Simulation summary

Formula & Method & Remark & Site-to-site jump frequency per path along the easiest direction at 25 °C [s⁻¹] & Site-to-site jump frequency per path along the easiest direction at 100 °C [s⁻¹] & Site-to-site jump frequency per path along the easiest direction at 250 °C [s⁻¹] & Site-to-site jump frequency per path along the easiest direction at 400 °C [s⁻¹] \\
\hline
W monomer on Ta(110) with a quarter of the first-layer atoms replaced by Ru & transition-state theory on RPBE with r²SCAN+rVV10's prefactor & not checked against measurements; the added element's arrangement is assumed & 1.6e-14 & 3.1e-09 & 0.0034 & 7.7 \\